{"formula": "hydroxylated (-111) face of monoclinic-phase HfO2 bearing 2.3 terminal and 2.3 bridging OH groups per square nanometer", "case": "Mo atom (in Cl3HMoO; bonded to O and 3 Cl, and to 2 O of the surface) of the adsorbed product of the step O-MoCl4* + H2O → O-MoCl3(OH)* + HCl (earlier: MoCl5 binds at O-H and loses Cl as HCl), coverage 0.76 per nm²", "xc": "r²SCAN ΔSCF on r²SCAN+rVV10 geometries", "remark": "not checked against measurements; the product may have lower forms; about the mean of a spin-split line; functionals disagree widely; less sure for a transition metal in a compound", "core-level Mo 3d5/2 binding-energy shift relative to Mo bonded to 6 C in gaseous hexacarbonylmolybdenum [eV]": 2.15, "initial-state part of the Mo 3d5/2 shift (relative to Mo bonded to 6 C in gaseous hexacarbonylmolybdenum) [eV]": 2.94, "final-state (screening) part of the Mo 3d5/2 shift (relative to Mo bonded to 6 C in gaseous hexacarbonylmolybdenum) [eV]": -0.79}
{"formula": "clean InAs (110) facet", "case": "reaction H2S(g) → SH* + H* (dissociative adsorption; SH goes to the In atom and H to the As atom) at two bonded surface atoms (bare In and bare As), 1.57 nm² cell", "xc": "r²SCAN+rVV10", "S–In distance for the bond formed in the reaction, in the product [Å]": 2.43, "H–As distance for the bond formed in the reaction, in the product [Å]": 1.51}
{"formula": "interstitial Zn in amorphous Si2N2O", "case": "charge +1, Fermi level at mid-gap, mean over cells' lowest sites", "xc": "DD-PBE0 on r²SCAN geometries", "remark": "not checked against measurements; a learned potential made the glass; the guest binds to a flaw of the glass in some cells", "solution energy relative to a free zinc atom [eV]": 0.64}
{"formula": "pristine GaN(10-10)", "case": "surface Ga atom (bonded to H and 3 N; 0.2 Å above the adsorbate-free surface's top heavy atom) beside the adsorbed product of the step H2 → H* + H* (H2 dissociates at a bond to H), coverage 1.01 per nm²", "xc": "PBEsol ΔSCF on r²SCAN+rVV10 geometries", "remark": "its lab check passed, but had no case like this; the product may have lower forms", "XPS chemical shift of Ga 2p3/2 from the substrate component [eV]": 0.26}
{"formula": "amorphous phase of In-Ga-Zn-O with 10:1:1 cation stoichiometry", "case": "In atom (neighbours O at 2.09, 2.15, 2.16 and 2.21 Å; H at 1.74 Å; nearest metal Zn at 3.12 Å; 1.74 Å from the defect) at an O vacancy holding one H (charge -1; as H on metal; the missing O was bonded to 4 In; nearest metals In at 2.0 Å, In at 2.0 Å, In at 2.5 Å, In at 2.5 Å and Zn at 3.4 Å)", "xc": "r2SCAN", "remark": "not checked against measurements; a learned potential made the glass; it may ionize in a larger cell; metals trap two of the electrons, and in HSE06 such forms are almost never as stable as charge +1; without the cell's charged background, about 0.2 eV higher per unit of positive charge; with the core hole its sign may differ", "In 1s binding energy shift in the initial-state approximation, relative to the In mean in the pristine film [eV]": -0.20, "In 1s binding energy shift in the initial-state approximation, relative to the same atom without the defect [eV]": -0.55}
{"formula": "Mn_4 adsorbed on TMS-functionalized α-cristobalite SiO2(101) (2.4 O-TMS and 2.4 OH groups per nm²)", "case": "lowest form found, unreacted with the surface", "xc": "r²SCAN+rVV10", "remark": "this method missed its lab check; may include a change of the surface itself; an atom lies within the surface; rests on an intact structure that is metastable against reacting with the surface; its magnetic state differs between methods", "binding energy per atom relative to free atoms (positive = bound) [eV]": 1.20, "dissociation energy into adsorbed 2-atom and 2-atom clusters [eV]": 2.17}
{"formula": "β-Si3N4(0001) with 6.0 NH2 and 6.0 NH per nm²", "case": "band of the antisymmetric N-H stretch of weakly hydrogen-bonded NH2 bonded to Hf and Si (one mode per cell) at the reacting site before the step N-Hf(NH2)(NEtMe)2* + NH3 → N-Hf(NH2)2(NEtMe)* + HNEtMe (earlier: Hf(NEtMe)4 binds at N-H and loses NEtMe as HNEtMe, then NH3 replaces the grafted group's NEtMe with NH2, releasing HNEtMe), 1.5 nm² cell", "xc": "PBEsol", "remark": "not checked against measurements", "out-of-plane IR intensity per cell [km/mol]": 0.3}
{"formula": "reaction Rh(EtCp)(CO)2* + O* → Rh(cyclo[C(CHCH3)CHCHCHCH])(CO)2* + OH* on Rh(111) precovered with 7.6 O per nm²", "case": "1.57 nm² cell", "xc": "RPBE//rev-vdW-DF2", "remark": "the layer rearranges into a higher form than its reference, and a lower one may exist; the layer has a lower arrangement that the search missed; the search may have missed a lower arrangement of the layer", "E_a relative to separately adsorbed reactants [eV]": 1.07}
{"formula": "AlN", "sg": "F-43m", "case": "Sb_Al at the (111) intrinsic stacking fault, charge 0", "xc": "HSE06 on r²SCAN geometries (VASP)", "remark": "not checked against measurements", "segregation energy at the site closest to the fault plane (negative = bound) [eV]": 0.449, "segregation energy at the lowest-energy site near the fault (negative = bound) [eV]": 0.014}
{"formula": "Fe diffusion in bulk fcc Al", "xc": "RPBE", "remark": "the same calculation in r2SCAN missed its lab check", "Fe_Al–V_Al pair migration barrier [eV]": 1.27, "migration barrier of the Fe interstitial or interstitialcy [eV]": 1.13}
{"formula": "amorphous Al2O3 surface with OH at an areal density of 7.2 nm⁻²", "case": "C atom (bonded to 3 H and N; one of 8 alike) of intact adsorbed Zr(NMe2)4, coverage 0.45 per nm²", "xc": "PBEsol ΔSCF on r²SCAN+rVV10 geometries", "remark": "not checked against measurements; one small patch, and a learned potential made the glass; the surface is metastable, as it has a lower form; at best metastable, as a reacted form is lower", "C 1s core-level shift (CLS) vs. gas-phase Zr(NMe2)4 C bonded to 3 H and N, mean of 8 alike atoms [eV]": -0.45}
{"formula": "T-phase (P42/nmc) Hf0.5Zr0.5O2 (101) film with 6 layers of metal ions and vacuum on both sides", "case": "indexed on a 3.6 × 3.6 × 5.2 Å cell, Hf and Zr in alternate planes, bare, doped with 1 Ba for Hf and 1 O vacancy per 45 Å² cell, dopants in the second cation layer", "xc": "r²SCAN+rVV10", "remark": "not checked against measurements; the doped film is only metastable", "mean change on doping in the bond vectors of cation layer 1, counted from the face near the dopants [Å]": 0.54, "mean change on doping in the bond vectors of cation layer 2, counted from the face near the dopants [Å]": 0.54, "mean change on doping in the bond vectors of cation layer 3, counted from the face near the dopants [Å]": 0.28, "mean change on doping in the bond vectors of cation layer 4, counted from the face near the dopants [Å]": 0.10, "mean change on doping in the bond vectors of cation layer 5, counted from the face near the dopants [Å]": 0.04, "mean change on doping in the bond vectors of cation layer 6, counted from the face near the dopants [Å]": 0.05}
{"formula": "a-In-Ga-O (cation ratio In:Ga = 2:1)", "case": "Ga atom (bonded to 4 O; 2.47 Å from the defect) at an O vacancy holding one H (charge +1; as H on metal; the missing O was bonded to 2 In and 2 Ga; nearest metals Ga at 1.8 Å, Ga at 2.6 Å, In at 2.7 Å, Ga at 3.5 Å and Ga at 3.5 Å)", "xc": "HSE06 on r²SCAN geometries", "remark": "such values missed their lab check; a learned potential made the glass; includes a lasting rearrangement of the glass", "⁷¹Ga quadrupole coupling C_Q (eQV_zz/h) [MHz]": 25.6}
{"formula": "4H-SiC", "sg": "P63mc", "case": "Al on Si's site next to Al on Si's site, 4H polytype, charge -1, spin 1/2, on the hexagonal site of Si and the hexagonal site of Si, about Cs symmetry, nucleus: Si with 4 C at 1.83 to 1.90 Å, 1.83 Å from the atom with the most spin, mean of 2 alike", "xc": "HSE06", "remark": "the isotropic part lacks core polarization", "²⁹Si A-tensor principal component of least magnitude [MHz]": 19.2, "²⁹Si hyperfine parameter A_2 (principal values ordered by magnitude) [MHz]": 19.8, "largest-magnitude principal value of the ²⁹Si hyperfine tensor [MHz]": 19.9}
{"formula": "VSi2", "sg": "P6222", "case": "C40 structure, in shear on (0001) along [-12-10], other stresses relaxed", "xc": "r2SCAN", "strain normal to the shear plane at 19.2% shear strain [%]": 1.7, "strain normal to the shear plane at 20.1% shear strain [%]": 1.9, "strain normal to the shear plane at 21% shear strain [%]": 2.0, "strain normal to the shear plane at 24.5% shear strain [%]": 1.7}
{"formula": "NiSi", "sg": "Pnma", "case": "Nb incorporated on the Ni sublattice", "xc": "optB86b-vdW on r²SCAN geometries", "remark": "not checked against measurements", "heat of solution of niobium (references: bulk Nb and bulk Ni) [eV]": 1.82}